crystal; case; functional; remark; formation energy at the most stable site (charge +1) [eV]; formation energy at the most stable site (charge -1, counting only the hydride at -1) [eV]
interstitial H in amorphous Sn-Zn oxide (Sn:Zn = 1:2); mean over samples, Fermi level at the conduction band minimum, against ½H2; DD-PBE0; "a learned potential made the glass; not checked against measurements"; -0.74; 0.10